Calculated properties

At the HSE06 ΔSCF on r²SCAN+rVV10 geometries level, an Al atom (bonded to 3 Cl, and to F of the surface) of intact adsorbed AlCl3 on amorphous Al2O3 with 7.2 F per nm² (coverage 0.90 per nm²) (remark: its lab check passed, but had no case like this; one small patch, and a learned potential made the glass; the surface is metastable, as it has a lower form; its calibration, in a metal, may not carry over; a bond of the surface opens) shows an Al 2p3/2 core-electron binding energy (CEBE) from the adsorbate-free substrate's vacuum level on a scale anchored to one measured line of 81.72 eV.